Formula	Space group	Case	experiment	Theory	Remark	Result
Li2ZnCdIn2Se6	P1	-	-	PBEsol	-	E$_{form}$ -0.75 eV atom⁻¹
AgIn$_2$S$_3$I	Cm	-	-	r²SCAN	-	calculated bandgap 1.11 eV
Y$_3$Co$_2$Ga	P4/mmm	(001) plane strained biaxially by -0.75%	-	PBEsol	-	volume per atom 19.2 Å3/atom
CdSbCl	P2$_1$/m	-	-	r²SCAN50	-	calculated minimum direct band gap 3.454 eV
Zn$_2$NiCu	P4/mmm	-	-	r²SCAN	-	E$_{form}$ -0.17 eV atom⁻¹
SrPt$_2$ZnCd	I$\bar{4}$m2	-	-	PET-OMAD-S (machine-learned potential)	-	C44 25.20 GPa; VRH Poisson's ratio 0.384; polycrystalline longitudinal sound velocity 3.429 km s⁻¹; S-wave velocity of the polycrystalline material 1.488 km s⁻¹; Θ$_D$ (elastic) 182.1 K
BaBrI	P4/nmm	-	BaBrI (Pnma): density 5.2 g/cm³ (single crystal, Eu-doped)	r²SCAN	-	lattice constant a 5.169 Å; unit-cell edge length c 8.764 Å; mass per unit volume 4.881 g/cm^3; mean NN distance 3.372 Å; average distance between Ba and its 9 nearest neighbours 3.558 Å
SrPtGe$_3$	I4mm	-	-	HISS	-	density of states within about 0.2 eV of the Fermi energy 0.270 states/eV per atom
CoCu4In	F-43m	-	-	PBEsol	not the ground state	density of states within about 0.2 eV of the Fermi energy 0.772 states/eV per atom; spin polarization near the Fermi level -49.80 %; Hill shear modulus 49.91 GPa; Hill Young's modulus E$_H$ 134.5 GPa; C11 197.1 GPa; C12 121.6 GPa
HfW$_4$Se$_{10}$	P$\bar{3}$m1	-	-	r²SCAN+rVV10	-	E$_{form}$ -0.52 eV atom⁻¹
Ga2AlBSb4	P3m1	+2% biaxial strain in the (0001) plane	-	BLYP	-	volume per atom 29.8 Å3/atom
Ni2CuSn	P4/mmm	-	-	PBEsol	-	lattice constant a 3.769 Å; unit-cell edge length c 3.607 Å; mass per unit volume 9.713 g/cm^3; mean NN distance 2.608 Å; average distance between Ni and its 12 nearest neighbours 2.627 Å
AsOF	Pna21	+2% uniaxial strain along [001]	-	HSE06+D3(BJ)	-	minimum optical phonon frequency ω$_{min}$ at the Γ point (imaginary modes negative) 49.65 cm-1
TiMoS$_3$Se	Cm	at the lattice parameters of TiZrS$_3$Se	-	optB88-vdW	-	magnetic moment per atom 0.31 μB/atom
SrCaLa2Cu	P4/mmm	-	-	optB86b-vdW	doubtful: it includes the strain energy of another functional's geometry	E$_{form}$ 0.10 eV atom⁻¹
Hg$_3$GeSe$_4$	C2	-	-	rVV10	-	minimum optical phonon frequency ω$_{min}$ at the Γ point (imaginary modes negative) 24.08 cm-1